First-principles data

Crystal & Space group & System & Theory & Remark & E_f [eV per atom] \\
\hline
cabriite (Pd2CuSn) & - & - & PET-MAD-S 1.6 (machine-learned potential) & - & -0.33 \\
SrPd2Si2 & P4/nmm & - & MACE-MPA-0 (machine-learned potential) & - & -0.72 \\
Cu2Te3 & R-3m & - & rVV10 & - & 0.05 \\
Nb4Ru4CN3 & P-1 & - & rev-vdW-DF2 & doubtful: it includes the strain energy of another functional's geometry & -0.64 \\
HfTi2SSe5 & P3m1 & - & r²SCAN+D3(BJ) & - & -1.42 \\
Ga2Al4P3Sb3 & P-4m2 & P-4m2 order with 22% unlike pairs & hybrid DFT (HSE06) & - & -0.38 \\
Lu4CGa2 & I4/mmm & - & DFT-PBEsol & - & -0.46 \\
PtAs2O2 & R-3m & - & rSCAN & doubtful: it includes the strain energy of another functional's geometry & -0.18 \\
LaHBrI & P-3m1 & - & MS-B86bl & doubtful: it includes the strain energy of another functional's geometry & -1.47 \\
Cs2TlAs & Amm2 & - & DFT (r2SCAN) & - & -0.43 \\
Na2MgZrSeS3 & C2/m & C2/m order with 50% unlike pairs & PET-OMAD-S (machine-learned potential) & - & -1.43 \\
Ni9InSn2 & P-6m2 & - & AM05 & - & 0.39 \\
Pt4Cu3 & I4/mmm & - & DFT (LDA) & doubtful: it includes the strain energy of another functional's geometry & -0.07 \\
GeSi2 & P3m1 & - & DFT-PBEsol & - & 0.01 \\
B2 VRu & Pm-3m & - & r²SCAN+rVV10 & - & -0.27 \\
Pd3Al & I4/mmm & - & DFT-PBEsol & - & -0.62 \\
RbCrSe2 & R-3m & - & OFR2 & - & -0.94 \\
TaTiCoIn & P4mm & - & DFT (LDA) & doubtful & -0.18 \\
HfVPt2Se8 & P2/m & spins ferromagnetic & r²SCAN+D3(BJ) & - & -0.73 \\
Bi4As2Se3 & P-3m1 & - & DFT (LDA) & doubtful: it includes the strain energy of another functional's geometry & -0.18 \\
Sr4Al5Sn & Amm2 & - & hybrid DFT (HSE06) & - & -0.31 \\
Sc2Ti3N4 & P-3m1 & - & SevenNet-0 (machine-learned potential) & - & -1.70 \\
Sr2BiNbO6 & C2/m & - & DFT (r2SCAN) & doubtful: it includes the strain energy of another functional's geometry & -2.72 \\
VMoSe3Te & Cm & - & r²SCAN+D3(BJ) & - & -0.61 \\
C14H10P2 & P2_1/c & - & mBEEF & doubtful: it includes the strain energy of another functional's geometry & 0.01 \\
ScZrN & P-6m2 & - & DFT-PBEsol & - & -1.38 \\
MgCdZnHgTe4 & Pmm2 & - & AM05 & - & -0.44 \\
SrLi2O2 & I4_1/amd & - & DFT-PBEsol & - & -2.08 \\
CuPbOS & P4/nmm & - & hybrid DFT (HSE06) & doubtful: it includes the strain energy of another functional's geometry & -0.34 \\
Ti3MnFe2 & P4/mmm & - & TM & - & -0.37 \\
BaAu2SnSeO3 & P1 & - & DFT-PBEsol & - & -1.06 \\
RbCuInF6 & P312 & - & rSCAN & doubtful: it includes the strain energy of another functional's geometry & -2.49 \\